r²SCAN+rVV10 gives SnPd$_{2}$BaSe$_{4}$ (I$\bar{4}$2m, no. 121) a (ρλ)_max (worst transport axis) of 120 ×10⁻¹⁶ Ω m².